We ran DD-r2SCANH on Ta2BaO6 [C2/m] and found that its computed VBM–CBM gap is 6.84 eV. When Ta2BaO6 (orthorhombic) is measured, the band gap is 4.1 eV.
We ran BLYP on Ag2BaSiS3Se [Cm] and found that its formation energy is -0.91 eV atom⁻¹.
We ran MACE-MPA-0 (machine-learned potential) on Al2Cu3Ni2 [C2/m] and found that its Voigt–Reuss–Hill shear modulus is 52.68 GPa, its Young's modulus (Voigt–Reuss–Hill average) is 140.7 GPa, its maximum zone-centre vibrational frequency of the computational cell is 336.6 1/cm, its ν (Hill average) is 0.336, its longitudinal wave speed cL in a polycrystal is 5.463 km/s and its polycrystalline transverse sound velocity is 2.718 km/s.
When ordered In0.25Al0.75N [Amm2] (-1.6% uniaxial strain along [100]) is calculated with WC, the computed VBM–CBM gap is 2.03 eV.
When Mo6BGe2 [P-31m] is calculated with HSE06, the computed VBM–CBM gap is 0.00 eV.
When Ir2BaB2 [Fddd] is calculated with r2SCAN+SOC, the average volume per atom is 16.1 Å3/atom.
When P2Se3 [P-3m1] is calculated with MACE-MPA-0+D3(BJ) (machine-learned potential), the lowest optical-branch frequency at the BZ center (negative for an imaginary mode) is 70.33 1/cm.
We ran r²SCAN on SnRb2H6 [Fm-3m] and found that its directionally averaged hole effective mass (harmonic mean) is 1.090 m0.